untwisted (0°) GaSe bilayer with AbbA BccB interlayer registry, under a vertical pressure of 8 GPa, sites lettered from the bottom, anions in capitals by r2SCAN+rVV10 (remark: not checked against measurements) => interlayer separation measured between the facing planes of atoms 2.630 angstrom, electrostatic potential offset between vacuum plateaus (top minus bottom) -58.4 mV, interlayer shear phonon frequency with the layers treated as rigid 30.9 cm⁻¹, rigid-layer LBM frequency 56.1 cm⁻¹, ⟨φ⟩_top − ⟨φ⟩_bottom (layer averages of the electrostatic potential at the atoms) -59.4 mV, interlayer charge transfer (electrons moved from the lower to the upper layer) 2.92 ×10¹² cm⁻²
MoOCl₄* → MoCl₄* + O* on Mo(321) precovered with 5.4 Si/nm², 1.11 nm² cell by RPBE//rev-vdW-DF2 (remark: the barrier may be too high, as the path starts above the reactants' lowest state; the clean surface's value is doubtful; further bonds break past the saddle) => transition-state energy relative to that on the clean surface, both referenced to the gas phase 2.86 eV
aqueous cleavage of the Si-O bond of Si(OH)3-OGe(OH)3 (a cluster model of SiGe's oxide) by HF2⁻ with NH4⁺, 3 further explicit waters, etchant at 1 mol/L, its parts already together, associative path by LC-ωPBE-D3(BJ)/SMD//B3LYP-D4 (remark: this method missed its lab check; in ωB97M-V/SMD it lies below a neighboring minimum, so is no barrier from that side) => relative free energy of the second transition structure (H transfer) at 25 °C, with the sum of the isolated reactants set to zero 30.2 kJ mol⁻¹, G_rel of the 3rd TS (Si-O bond-breaking step, T = 25 °C, zero at isolated reactants) 34.3 kJ mol⁻¹
quartz (silica) in P3₂21, trigonal, pair made of a tin dopant on a silicon site and a sulfur dopant on an oxygen site, charge +3, spin 1/2, about C1 symmetry, nucleus: O with 2 Si at 1.62 Å, 2.86 Å from the atom with the most spin by r2SCAN on HSE06 geometries => oxygen-17 quadrupole coupling constant (QCC) -5.08 MHz, local spin population from Voronoi analysis 0.027 electrons